Calculated properties

Formula	Symmetry	Theory	Result
Mn₅VO₁₂	C2/m	r2SCAN+U+rVV10	elastic modulus c46 4.9 GPa
Sr4InSnN2	Amm2	r2SCAN+rVV10	elastic modulus c44 21.8 GPa; elastic modulus c55 38.1 GPa; elastic modulus c66 27.2 GPa
InZr₂(PO₄)₃	R3̄c	DFT (r2SCAN)	elastic modulus c11 173 GPa; elastic modulus c12 88.8 GPa; elastic modulus c13 105 GPa; elastic modulus c33 189 GPa; elastic modulus c44 72.2 GPa; elastic modulus c14 -13.1 GPa
Mg₅Pd₂	P6₃/mmc	DFT (r2SCAN)	elastic modulus c11 95.7 GPa; elastic modulus c12 48.9 GPa; elastic modulus c13 52.4 GPa; elastic modulus c33 108 GPa; elastic modulus c44 32.7 GPa